DFT results

diamond (C), substitutional Ag atom (Ag(C)), charge 0, spin 3/2, about Td symmetry, nucleus: C with 4 C at 1.52 to 1.54 Å, 5.06 Å from the atom with the most spin, mean of 12 alike by PBEsol on HSE06 geometries → ¹³C isotropic hyperfine parameter a_iso 2.11 MHz, dipolar ¹³C hyperfine coupling constant T (A∥ = a_iso + 2T) 0.48 MHz, local spin population from Voronoi analysis 0.009 electrons
4H-SiC in P6₃mc, As-Cl pair (As(Si)–Cl(C)), 4H polytype, charge +1, spin 1/2, on the hexagonal site of C and the hexagonal site of Si, about Cs symmetry, nucleus: C with 4 Si at 1.88 to 1.89 Å, 4.4 Å from the atom with the most spin by r2SCAN on HSE06 geometries (remark: in a test radical the isotropic part was over 25% off the all-electron value) → ¹³C isotropic hyperfine parameter a_iso 23.1 MHz, dipolar ¹³C hyperfine coupling constant T (A∥ = a_iso + 2T) 1.40 MHz